Simulation summary

Within DFT-PBEsol, Ti₂WRh (space group No. 123) is found to have a product of resistivity and electron mean free path in the ab plane of 9.338 10⁻¹⁶ Ω m², a (ρλ)_c of 13.27 10⁻¹⁶ Ω m², a VRH Poisson's ratio of 0.330, an isotropic aggregate VP of 5.465 km s⁻¹, a S-wave velocity of the polycrystalline material of 2.752 km s⁻¹ and a ΘD (elastic) of 373.0 K.
Within r2SCAN+SOC, SrZrAg₂Zn₂ (space group No. 164) is found to have a density of states N(E) averaged over approximately EF ± 0.2 eV of 0.651 states/eV per atom.
Mg₃Te₂S (space group No. 9) (under biaxial strain of -1.5% in the (001) plane) was studied in DFT-PBEsol, where its static dielectric constant equals 7.8.
Within DFT (LDA), CaInF₆ (space group No. 225) is found to have a bulk modulus B of 61 GPa.